First-principles data

| compound | space group | case | method | lowest q = 0 optical phonon frequency ν_opt (minus sign if imaginary) [cm^-1] |
|---|---|---|---|---|
| CuCo2AlO4 | C2/m | - | PET-OMAD-S (machine-learned potential) | 102.1 |
| SnCdSeTe | R3m | same cell size and shape as SnGeSeTe | LDA | 68.48 |